Simulation summary

Task: estimate the DD-RSH-CAM result for Mo_{C} in cubic diamond (C).
Answer: lowest charge state that is stable -1 e

Q: What does hybrid DFT (HSE06) give for interstitial Cr in AlSb (F-43m) (remark: a lower state may be missing; the guest may have taken a host atom's site; this method missed its lab check)?
A: The lowest charge state that is stable is -1 e.

Task: estimate the DD-RSH-CAM result for Ir on Ga's site in ZnInGaO4 (R3m).
Answer: lowest charge state that is stable -1 e

Task: estimate the DD-RSH-CAM result for Au_{i} in tetragonal rutile SnO2 (remark: a lower state may be missing; a further charge may be stable; this method missed its lab check).
Answer: lowest charge state that is stable 0.00 e